Computed values

crystal, system, functional, remark, "log₁₀ of the net reaction rate per surface site (s⁻¹) at 150 °C, side reactions ignored", "log₁₀ of the net reaction rate per surface site (s⁻¹) at 250 °C, side reactions ignored", "log₁₀ of the net reaction rate per surface site (s⁻¹) at 350 °C, side reactions ignored", "log₁₀ of the net reaction rate per surface site (s⁻¹) at 450 °C, side reactions ignored"
"SiOCH, modeled as methylated amorphous SiO2 with 2.8 Si-CH3 and 1.4 OH per nm²", "reaction O-H* + HfCp2Me2 → O-Hf(C5H5)2Me* + CH4 (HfCp2Me2 = bis(cyclopentadienyl)dimethylhafnium), lateral cell area 1.45 nm², under 10 Pa of gas", transition-state theory on optB88-vdW//r²SCAN+rVV10, r2SCAN+rVV10 missed its lab check on sticking probabilities; one patch of a glass that a learned potential made; the slab may have a lower form, 2.8, 1.7, 1.0, 0.4